Simulation summary

With PBE0-D3(BJ)/SMD//B3LYP-D4, we obtain for the aqueous cleavage of the Si-O bond of Si(CH3)2(OH)-OSi(OH)3 (a cluster model of a low-k organosilicate) by F⁻ (3 further explicit waters, etchant at 1 mol/L, associative path) (remark: this method missed its lab check) a Gibbs energy barrier at 25 °C (largest rise from the reactants or any minimum reached first) of 79.0 kJ/mol and a log10 of the Eyring rate per bond in s⁻¹ (25 °C, 1 mol/L of etchant) of -1.1.

With ωB97M-V/SMD//B3LYP-D4, we obtain for Si–Ge bond oxidation by aqueous H₂O₂/HCl in the SiH₃-GeH₃ cluster model of SiGe (3 extra explicit H2O, preassociated etchant at 1 mol/L, concerted oxidation) (remark: this method missed its lab check; ωB97M-V's barriers for Ge and SiGe are far above those from measured etch rates) a Gibbs energy barrier at 25 °C (largest rise from the reactants or any minimum reached first) of 131.1 kJ/mol and a log10 of the Eyring rate per bond in s⁻¹ (25 °C, 1 mol/L of preassociated etchant) of -10.2.

With r²SCAN-D4/SMD//B3LYP-D4, we obtain for water attack on SiH₃-OH with Si–O bond rupture under aqueous conditions (3 additional explicit water molecules, pure water, direct pathway without an adduct, not the lowest path found) (remark: this method missed its lab check) a Gibbs energy barrier at 25 °C (largest rise from the reactants or any minimum reached first) of 77.2 kJ/mol.

Calculations on the rupture of the Si–N bond of Si(NHSiH₃)₂(NH₂)-NH₂ (a molecular model of silicon nitride) by the OH⁻ anion together with the N(CH₃)₄⁺ cation in water (explicit solvation by 3 extra waters, 1 molar etchant in preassociated form, associative channel) with ωB97M-V/C-PCM//B3LYP-D4 (remark: this method missed its lab check; ωB97M-V's Si-N barriers are far below those from measured etch rates) yield a Gibbs energy barrier at 25 °C (largest rise from the reactants or any minimum reached first) of 51.7 kJ/mol and a log10 of the Eyring rate per bond in s⁻¹ (25 °C, 1 mol/L of preassociated etchant) of 3.7.

Calculations on Si-O bond breaking by H2O in the water-solvated Si(OH)F₂-OSiH₃ cluster model of SiO₂ (neat H₂O, associative path, 4 added explicit H₂O) with ωB97M-V/SMD//B3LYP-D4 (remark: this method missed its lab check) yield a Gibbs energy barrier at 25 °C (largest rise from the reactants or any minimum reached first) of 43.7 kJ/mol and a log10 of the Eyring rate per bond in s⁻¹ (25 °C, in pure water) of 5.1.

With r²SCAN-D4/SMD//B3LYP-D4, we obtain for Si–C bond scission in Si(OH)₃-CH₃, a molecular model of low-k organosilicate glass, via acidic hydrolysis with H₃O⁺ in water (1 further explicit water, etchant at 1 mol/L, dissociative path) (remark: this method missed its lab check; with so few waters the barrier may be far off) a Gibbs energy barrier at 25 °C (largest rise from the reactants or any minimum reached first) of 147.0 kJ/mol and a log10 of the Eyring rate per bond in s⁻¹ (25 °C, 1 mol/L of etchant) of -13.0.

With PBE0-D3(BJ)/SMD//B3LYP-D4, we obtain for the aqueous cleavage of the Ge-O bond of Ge(OH)3-OGe(OH)3 (a cluster model of GeO2) by OH⁻ (no further explicit waters, etchant at 1 mol/L, associative path) (remark: this method missed its lab check; with so few waters the barrier may be far off) a Gibbs energy barrier at 25 °C (largest rise from the reactants or any minimum reached first) of 29.7 kJ/mol and a log10 of the Eyring rate per bond in s⁻¹ (25 °C, 1 mol/L of etchant) of 7.6.

Calculations on the aqueous oxidation of the Al-P bond of AlCl2(H2O)-PH2 (a cluster model of AlP) by Br2 (3 further explicit waters, etchant at 1 mol/L, multistep oxidation) with LC-ωPBE-D3(BJ)/SMD//B3LYP-D4 (remark: this method missed its lab check; rough, as its top isn't a saddle; the metal has fewer neighbors than in many solids, so may react far more easily than its film; the metal may hold too few waters; ωB97M-V's barriers on metals are below measured ones) yield a Gibbs energy barrier at 25 °C (largest rise from the reactants or any minimum reached first) of 13.1 kJ/mol and a log10 of the Eyring rate per bond in s⁻¹ (25 °C, 1 mol/L of etchant) of 10.5.

With LC-ωPBE-D3(BJ)/SMD//B3LYP-D4, we obtain for the rupture of the Si–N bond of Si(OH)₃-NHSi(OH)₃ (a molecular model of silicon nitride) by the HF₂⁻ anion together with the NH₄⁺ cation in water (associative mechanism, not the lowest pathway located, 3 additional explicit waters, preformed etchant complex at 1 mol/L) (remark: this method missed its lab check; ωB97M-V's Si-N barriers are far below those from measured etch rates) a Gibbs energy barrier at 25 °C (largest rise from the reactants or any minimum reached first) of 51.0 kJ/mol.

Calculations on the aqueous Al–Sb oxidation reaction between H₂O₂ and the Al(OH)₂(H₂O)–SbH₂ molecular cluster model of AlSb (3 extra explicit H2O, [etchant] = 1 M, multistep oxidation, not the lowest path found) with ωB97M-V/C-PCM//B3LYP-D4 (remark: this method missed its lab check; the metal has fewer neighbors than in many solids, so may react far more easily than its film; the metal may hold too few waters; ωB97M-V's barriers on metals are below measured ones) yield a Gibbs energy barrier at 25 °C (largest rise from the reactants or any minimum reached first) of 51.4 kJ/mol.

With ωB97M-V/SMD//B3LYP-D4, we obtain for Si–O bond cleavage in the tin silicate cluster model SiF₃–OSn(OH)₃ by F⁻ in aqueous solution (3 additional explicit water molecules, 1 M etchant, associative mechanism) (remark: this method missed its lab check; the metal has fewer neighbors than in many solids, so may react far more easily than its film; the metal may hold too few waters; forms with a further bridge, which can be much lower, were left out) a Gibbs energy barrier at 25 °C (largest rise from the reactants or any minimum reached first) of 30.4 kJ/mol and a log10 of the Eyring rate per bond in s⁻¹ (25 °C, 1 mol/L of etchant) of 7.5.

Calculations on Zr–N bond scission by HCl(aq) in the ZrF₃-NH₂ cluster model of an oxidized Zr nitride surface (3 additional explicit water molecules, 1 M preassociated etchant, incoming ligand binds to the metal first) with PBE0-D3(BJ)/SMD//B3LYP-D4 (remark: this method missed its lab check; the metal has fewer neighbors than in many solids, so may react far more easily than its film; the metal may hold too few waters; ωB97M-V's barriers on metals are below measured ones) yield a Gibbs energy barrier at 25 °C (largest rise from the reactants or any minimum reached first) of 47.0 kJ/mol and a log10 of the Eyring rate per bond in s⁻¹ (25 °C, 1 mol/L of preassociated etchant) of 4.6.

With PBE0-D3(BJ)/SMD//B3LYP-D4, we obtain for the aqueous cleavage of the Si-O bond of Si(CH₂CH₂CF₃)(CH₃)₂-OSiH₃ (a cluster model of a silylated oxide or low-k film) by HF with H₃O⁺ (3 extra explicit H2O, [preassociated etchant] = 1 M, direct route, no adduct) (remark: this method missed its lab check) a Gibbs energy barrier at 25 °C (largest rise from the reactants or any minimum reached first) of 89.1 kJ/mol and a log10 of the Eyring rate per bond in s⁻¹ (25 °C, 1 mol/L of preassociated etchant) of -2.8.

Calculations on the reaction of H₃PO₄ with Si(OSiH₃)F₂–OSiH₃ (model compound for SiO₂) that cleaves the Si–O linkage in aqueous solution (6 additional explicit water molecules, 1 M etchant, associative mechanism) with r²SCAN-D4/SMD//B3LYP-D4 (remark: this method missed its lab check) yield a Gibbs energy barrier at 25 °C (largest rise from the reactants or any minimum reached first) of 62.4 kJ/mol and a log10 of the Eyring rate per bond in s⁻¹ (25 °C, 1 mol/L of etchant) of 1.9.

With PBE0-D3(BJ)/SMD//B3LYP-D4, we obtain for the aqueous oxidation of the Si-H bond of Si(SiH3)F2-H (a cluster model of silicon) by H2O2 with HCl (3 further explicit waters, etchant at 1 mol/L, its parts already together, multistep oxidation) (remark: this method missed its lab check) a Gibbs energy barrier at 25 °C (largest rise from the reactants or any minimum reached first) of 89.1 kJ/mol and a log10 of the Eyring rate per bond in s⁻¹ (25 °C, 1 mol/L of preassociated etchant) of -2.8.

Calculations on the aqueous cleavage of the Hf-O bond of Hf(OH)3-OTi(OH)3 (a cluster model of doped or mixed HfO2) by acid hydrolysis with H3O⁺ (reactants plus 3 explicit H2O, etchant conc. 1 M, hydrolysis route) with r²SCAN-D4/SMD//B3LYP-D4 (remark: this method missed its lab check; the metal has fewer neighbors than in many solids, so may react far more easily than its film; the metal may hold too few waters; ωB97M-V's barriers on metals are below measured ones; forms with a further bridge, which can be much lower, were left out) yield a Gibbs energy barrier at 25 °C (largest rise from the reactants or any minimum reached first) of 61.3 kJ/mol and a log10 of the Eyring rate per bond in s⁻¹ (25 °C, 1 mol/L of etchant) of 2.1.